{"formula": "interstitial O near the a-HfO2/a-SiO2 interface", "case": "on the a-HfO2 side, 5.3 Å from interface 1, bonds: 2 O at charge +2, 3 Hf at charge -2", "xc": "TASK", "remark": "one site in one model; the defect moves or rebonds away from this site; not converged with the cell's size; the same calculation in HSE06 missed its lab check", "effective U for charge state +1 [eV]": 0.10, "effective U for charge state 0 [eV]": 1.18, "effective U for charge state -1 [eV]": -0.95}
{"formula": "interstitial O near the interface of amorphous Al2O3 on amorphous SiO2", "case": "0.3 Å into the amorphous SiO2 from interface 2, bonded to 1 Al + 1 O + 1 Si at charge 0, bonded to 3 Al at charge -2", "xc": "TASK", "remark": "one site in one model; its depth differs with its charge; the same calculation in HSE06 missed its lab check", "effective U for charge state -1 [eV]": -0.28}